Simulation summary

With HSE, we obtain for N substituting for O near the SiO₂/Al₀.₂₅Ga₀.₇₅N interfaces on both polar faces (1.1 Å into the amorphous SiO2 from interface 1, the metal face, (0001), of Al0.25Ga0.75N against SiO2, at a site bonded to 1 Al + 1 Si) (remark: one site in one model; this method missed its lab check) a +2/+1 trap level above the Al₀.₂₅Ga₀.₇₅N valence band edge of 0.63 eV, an EC − Et (+2/+1, Al₀.₂₅Ga₀.₇₅N) of 3.09 eV, a (+2/+1) charge transition level above the a-SiO₂ VBM of 1.62 eV, a CTL (+2/+1) depth below the a-SiO₂ CBM of 5.85 eV, a +1/0 trap level above the Al₀.₂₅Ga₀.₇₅N valence band edge of 1.67 eV and an EC − Et (+1/0, Al₀.₂₅Ga₀.₇₅N) of 2.05 eV.
Calculations on a •N≡Ga2Al dangling bond with an added F, near the interface of Si₃N₄ on polar-face Al₀.₂₅Ga₀.₇₅N (1.1 Å into the Al0.25Ga0.75N from interface 2, the N face, (000-1), of Al0.25Ga0.75N against Si3N4) with TASK (remark: one site in one model; a metastable level in HSE06; a lower structure may be missing; the carrier is trapped on other atoms nearby; the same calculation in HSE06 missed its lab check) yield a +1/0 trap level above the Al₀.₂₅Ga₀.₇₅N valence band edge of 0.89 eV.
With r²SCAN, we obtain for an O interstitial near the Al₂O₃/Al₀.₂₅Ga₀.₇₅N(0001) interface (4.8 Å into the Al0.25Ga0.75N from interface 1, the Ga face, (0001), of Al0.25Ga0.75N against Al2O3, bonded to 2 Al + 2 Ga at charge +2, bonded to 3 Al at charge -2) (remark: one site in one model; includes a wider rearrangement of the stack; the defect moves or rebonds away from this site; the same calculation in HSE06 missed its lab check) a +2/0 trap level above the Al₀.₂₅Ga₀.₇₅N valence band edge of 0.69 eV and a 0/-2 trap level above the Al₀.₂₅Ga₀.₇₅N valence band edge of 2.48 eV.